## Pd₆CuAl₂(100) (Fmmm), 8.0 Å film
HSE12s results
calculated band gap: 0.00 eV

## HfVGa(100) (P4/nmm), 5.5 Å film
DFT-PBEsol results
surface formation energy: 2.49 J/m2

## Pd4CdGa (P1)
DFT-r2SCAN results
atomic volume: 15.7 Å³ per atom

## Sc₂AsSb (P4/mmm)
HISS+SOC results
density of electronic states g(E) within roughly 0.2 eV on either side of the Fermi level: 0.067 states/eV per atom

## SrMg5Sn2O (Cm)
DFT-PBEsol results
nearest-neighbor distance averaged over Sr atoms: 2.561 angstrom
nearest-neighbor distance averaged over Mg atoms: 2.165 angstrom

## TiV₂C₂ (R3̄m)
MACE-MPA-0 (machine-learned potential) results
lowest zone-centre optic mode frequency (negative when imaginary): 172.1 cm-1

## Mg₉Zr₃ZnCu₂₃ (P31m)
DFT-r2SCAN results
unit-cell parameter a: 8.582 angstrom
c-axis length: 8.033 angstrom

## Sb₄AsTe₇ (P3̄m1), substitutional Si impurity at the As site, 1 in 4
BEEF-vdW results
ΔE_sub: 0.13 eV

## Nb₂WMo₈(110) (C2/m), 9.3 Å film
DFT-HSE06 results
calculated band gap: 0.00 eV

## HfZr₃O₈ (P422)
TM results
remark: doubtful: it includes the strain energy of another functional's geometry
ΔHf: -3.55 eV per atom

## La4BiAs2Te (P-1)
GAM results
density of electronic states g(E) within roughly 0.4 eV on either side of the Fermi level: 0.917 states/eV per atom

## LaNiRuGe₂(100) (I4̄m2), 6.1 Å film
HISS results
remark: doubtful: it includes the strain energy of another functional's geometry
surface formation energy: 1.69 J/m2

## Ag₅Al(010) (Cmmm), 18.1 Å film
HISS results
work function: 4.12 eV

## SrAlSi2 (P-3m1), neutral H interstitial, 32-atom cell, from the pure elements
DFT (LDA) results
remark: doubtful: it includes the strain energy of another functional's geometry
formation energy E_f: -0.14 eV

## Fe₂Pd₈Au, (001) thin film, about 12 Å thick (on the ordered crystal's own axes), with Ni for the outermost Pd
DFT-r2SCAN results
calculated band gap: 0.00 eV

## Mg3PdAl3Ge2 (P-62m), (10-10) surface, 17.5 Å film
DFT-HSE06 results
remark: doubtful: it includes the strain energy of another functional's geometry
surface formation energy: 0.95 J/m2